DFT results

We ran r2SCAN+rVV10 on Y2ScTe3 in Immm (remark: metallic, and in good metals electrons carry most of the heat) and found that its bulk over shear modulus is 2.37, its longitudinal sound speed is 4.20 km/s, its transverse sound speed is 2.18 km/s, its mean sound speed is 2.44 km/s, its Debye temperature is 241 K and its minimum lattice thermal conductivity is 0.52 W/(m K).
When copper palladium fluoride (CuPd$_{3}$F$_{9}$) in Cc is calculated with r2SCAN, the bulk over shear modulus is 1.93, the longitudinal sound speed is 3.21 km/s, the transverse sound speed is 1.78 km/s, the mean sound speed is 1.98 km/s, the Debye temperature is 240 K and the minimum lattice thermal conductivity is 0.63 W/(m K).
When Ca$_{3}$(BO$_{3}$)$_{2}$ (tricalcium borate) in Pnnm is calculated with r2SCAN, the bulk over shear modulus is 2.06, the longitudinal sound speed is 7.61 km/s, the transverse sound speed is 4.13 km/s, the mean sound speed is 4.61 km/s, the Debye temperature is 593 K and the minimum lattice thermal conductivity is 1.7 W/(m K).
We ran r2SCAN on barium cerium zinc sulfide (BaCe$_{2}$ZnS$_{5}$) in I4/mcm and found that its bulk over shear modulus is 1.74, its longitudinal sound speed is 4.70 km/s, its transverse sound speed is 2.68 km/s, its mean sound speed is 2.98 km/s, its Debye temperature is 308 K and its minimum lattice thermal conductivity is 0.68 W/(m K).
When BaGeP$_{2}$ in C2/c is calculated with r2SCAN+rVV10, the bulk over shear modulus is 1.91, the longitudinal sound speed is 4.62 km/s, the transverse sound speed is 2.57 km/s, the mean sound speed is 2.86 km/s, the Debye temperature is 288 K and the minimum lattice thermal conductivity is 0.62 W/(m K).
When Y3Rh2Cu in P4/mmm is calculated with r2SCAN (remark: metallic, and in good metals electrons carry most of the heat), the bulk over shear modulus is 2.98, the longitudinal sound speed is 4.41 km/s, the transverse sound speed is 2.12 km/s, the mean sound speed is 2.38 km/s, the Debye temperature is 260 K and the minimum lattice thermal conductivity is 0.65 W/(m K).
We ran r2SCAN on LiNbO3-type PbZnO3 in R3c and found that its bulk over shear modulus is 2.59, its longitudinal sound speed is 5.09 km/s, its transverse sound speed is 2.57 km/s, its mean sound speed is 2.88 km/s, its Debye temperature is 373 K and its minimum lattice thermal conductivity is 1.1 W/(m K).
We ran r2SCAN on RbZn2(HPO4)(PO4) in P-1 and found that its bulk over shear modulus is 2.64, its longitudinal sound speed is 4.45 km/s, its transverse sound speed is 2.23 km/s, its mean sound speed is 2.50 km/s, its Debye temperature is 303 K and its minimum lattice thermal conductivity is 0.82 W/(m K).
When BiGaO3 in R3c is calculated with r2SCAN, the bulk over shear modulus is 2.98, the longitudinal sound speed is 4.35 km/s, the transverse sound speed is 2.09 km/s, the mean sound speed is 2.35 km/s, the Debye temperature is 305 K and the minimum lattice thermal conductivity is 0.90 W/(m K).
When palladium indium phosphide (Pd$_{3}$InP) in P1 is calculated with r2SCAN (remark: metallic, and in good metals electrons carry most of the heat), the bulk over shear modulus is 4.28, the longitudinal sound speed is 3.92 km/s, the transverse sound speed is 1.65 km/s, the mean sound speed is 1.87 km/s, the Debye temperature is 217 K and the minimum lattice thermal conductivity is 0.61 W/(m K).
We ran r2SCAN on the Sc-Hf-Ir compound ScHfIr in Pnma (remark: metallic, and in good metals electrons carry most of the heat) and found that its bulk over shear modulus is 3.35, its longitudinal sound speed is 3.95 km/s, its transverse sound speed is 1.83 km/s, its mean sound speed is 2.06 km/s, its Debye temperature is 225 K and its minimum lattice thermal conductivity is 0.57 W/(m K).
When CaMgAgIn in F-43m is calculated with r2SCAN (remark: metallic, and in good metals electrons carry most of the heat), the bulk over shear modulus is 2.90, the longitudinal sound speed is 3.68 km/s, the transverse sound speed is 1.79 km/s, the mean sound speed is 2.01 km/s, the Debye temperature is 210 K and the minimum lattice thermal conductivity is 0.50 W/(m K).
When the Mg-Rh-Pt compound Mg$_{5}$Rh$_{4}$Pt in P4/mmm is calculated with r2SCAN (remark: metallic, and in good metals electrons carry most of the heat), the bulk over shear modulus is 1.99, the longitudinal sound speed is 5.17 km/s, the transverse sound speed is 2.83 km/s, the mean sound speed is 3.16 km/s, the Debye temperature is 383 K and the minimum lattice thermal conductivity is 1.0 W/(m K).
We ran r2SCAN on calcium cobalt platinum germanide (Ca$_{2}$CoPt$_{3}$Ge$_{4}$) in P-4m2 (remark: metallic, and in good metals electrons carry most of the heat) and found that its bulk over shear modulus is 3.19, its longitudinal sound speed is 4.18 km/s, its transverse sound speed is 1.97 km/s, its mean sound speed is 2.21 km/s, its Debye temperature is 250 K and its minimum lattice thermal conductivity is 0.65 W/(m K).
We ran r2SCAN on the Ni-Al-Sn compound Ni$_{15}$Al$_{4}$Sn in P4/mmm (remark: metallic, and in good metals electrons carry most of the heat) and found that its bulk over shear modulus is 2.06, its longitudinal sound speed is 6.34 km/s, its transverse sound speed is 3.44 km/s, its mean sound speed is 3.84 km/s, its Debye temperature is 509 K and its minimum lattice thermal conductivity is 1.5 W/(m K).
We ran r2SCAN on the Y-V-Ga compound Y$_{2}$VGa$_{6}$ in P-3m1 (remark: metallic, and in good metals electrons carry most of the heat) and found that its bulk over shear modulus is 1.83, its longitudinal sound speed is 4.83 km/s, its transverse sound speed is 2.72 km/s, its mean sound speed is 3.03 km/s, its Debye temperature is 340 K and its minimum lattice thermal conductivity is 0.81 W/(m K).
When rubidium chromium sulfide (RbCr$_{3}$S$_{5}$) in C2/m is calculated with r2SCAN, the bulk over shear modulus is 1.54, the longitudinal sound speed is 5.38 km/s, the transverse sound speed is 3.17 km/s, the mean sound speed is 3.52 km/s, the Debye temperature is 388 K and the minimum lattice thermal conductivity is 0.90 W/(m K).
We ran r2SCAN+U on Magnéli phase trivanadium pentoxide in P2/c and found that its bulk over shear modulus is 2.24, its longitudinal sound speed is 8.46 km/s, its transverse sound speed is 4.48 km/s, its mean sound speed is 5.00 km/s, its Debye temperature is 685 K and its minimum lattice thermal conductivity is 2.0 W/(m K).
When magnesium zirconium nitride (MgZrN$_{2}$) in I4$_{1}$/amd is calculated with r2SCAN, the bulk over shear modulus is 1.39, the longitudinal sound speed is 8.63 km/s, the transverse sound speed is 5.23 km/s, the mean sound speed is 5.78 km/s, the Debye temperature is 764 K and the minimum lattice thermal conductivity is 2.1 W/(m K).
We ran r2SCAN on Sr2LaSbO6 in P21/c and found that its bulk over shear modulus is 2.22, its longitudinal sound speed is 5.96 km/s, its transverse sound speed is 3.16 km/s, its mean sound speed is 3.53 km/s, its Debye temperature is 426 K and its minimum lattice thermal conductivity is 1.1 W/(m K).
When Ru3Ga2Ge in Cmmm is calculated with r2SCAN (remark: metallic, and in good metals electrons carry most of the heat), the bulk over shear modulus is 2.43, the longitudinal sound speed is 5.78 km/s, the transverse sound speed is 2.98 km/s, the mean sound speed is 3.33 km/s, the Debye temperature is 417 K and the minimum lattice thermal conductivity is 1.2 W/(m K).
When barium manganese zirconium oxide (Ba$_{3}$Mn$_{2}$ZrO$_{9}$) in P6$_{3}$/mmc is calculated with r2SCAN+U, the bulk over shear modulus is 1.69, the longitudinal sound speed is 6.42 km/s, the transverse sound speed is 3.70 km/s, the mean sound speed is 4.11 km/s, the Debye temperature is 515 K and the minimum lattice thermal conductivity is 1.4 W/(m K).
We ran r2SCAN+U on Rb$_{2}$MnF$_{6}$ (dirubidium hexafluoromanganate) in P6$_{3}$mc and found that its bulk over shear modulus is 2.05, its longitudinal sound speed is 3.30 km/s, its transverse sound speed is 1.79 km/s, its mean sound speed is 2.00 km/s, its Debye temperature is 236 K and its minimum lattice thermal conductivity is 0.60 W/(m K).
We ran r2SCAN+rVV10 on Ba7Ga4As9 in Pmmn (remark: metallic, and in good metals electrons carry most of the heat) and found that its bulk over shear modulus is 1.95, its longitudinal sound speed is 3.67 km/s, its transverse sound speed is 2.02 km/s, its mean sound speed is 2.26 km/s, its Debye temperature is 218 K and its minimum lattice thermal conductivity is 0.45 W/(m K).
We ran r2SCAN on the Ca-Au-Sn compound CaAu$_{2}$Sn in P6$_{3}$/mmc (remark: metallic, and in good metals electrons carry most of the heat) and found that its bulk over shear modulus is 2.85, its longitudinal sound speed is 3.27 km/s, its transverse sound speed is 1.60 km/s, its mean sound speed is 1.79 km/s, its Debye temperature is 189 K and its minimum lattice thermal conductivity is 0.45 W/(m K).
We ran r2SCAN on SrGeO$_{3}$ (strontium metagermanate) in Pm-3m and found that its bulk over shear modulus is 1.41, its longitudinal sound speed is 7.72 km/s, its transverse sound speed is 4.66 km/s, its mean sound speed is 5.15 km/s, its Debye temperature is 689 K and its minimum lattice thermal conductivity is 1.9 W/(m K).
When 6H-rubidium magnesium hydride is calculated with r2SCAN, the bulk over shear modulus is 1.16, the longitudinal sound speed is 5.12 km/s, the transverse sound speed is 3.25 km/s, the mean sound speed is 3.57 km/s, the Debye temperature is 438 K and the minimum lattice thermal conductivity is 1.1 W/(m K).
When Zr2CoNi in Amm2 is calculated with r2SCAN (remark: metallic, and in good metals electrons carry most of the heat), the bulk over shear modulus is 4.43, the longitudinal sound speed is 4.86 km/s, the transverse sound speed is 2.02 km/s, the mean sound speed is 2.29 km/s, the Debye temperature is 268 K and the minimum lattice thermal conductivity is 0.77 W/(m K).
We ran r2SCAN+rVV10 on EuBr$_{3}$·6H$_{2}$O in P2/c and found that its bulk over shear modulus is 2.57, its longitudinal sound speed is 3.25 km/s, its transverse sound speed is 1.65 km/s, its mean sound speed is 1.84 km/s, its Debye temperature is 239 K and its minimum lattice thermal conductivity is 0.69 W/(m K).
We ran r2SCAN+rVV10 on C$_{7}$H$_{14}$BiNO$_{2}$S$_{2}$ in P2$_{1}$ and found that its bulk over shear modulus is 2.02, its longitudinal sound speed is 2.97 km/s, its transverse sound speed is 1.62 km/s, its mean sound speed is 1.81 km/s, its Debye temperature is 249 K and its minimum lattice thermal conductivity is 0.74 W/(m K).
We ran r2SCAN on bismuth ruthenium sulfide (BiRuS) in P2$_{1}$/c and found that its bulk over shear modulus is 1.57, its longitudinal sound speed is 4.93 km/s, its transverse sound speed is 2.89 km/s, its mean sound speed is 3.21 km/s, its Debye temperature is 353 K and its minimum lattice thermal conductivity is 0.82 W/(m K).
When calcium tin sulfide (Ca$_{3}$SnS$_{4}$) in P4/mmm is calculated with r2SCAN, the bulk over shear modulus is 1.61, the longitudinal sound speed is 5.85 km/s, the transverse sound speed is 3.42 km/s, the mean sound speed is 3.79 km/s, the Debye temperature is 393 K and the minimum lattice thermal conductivity is 0.86 W/(m K).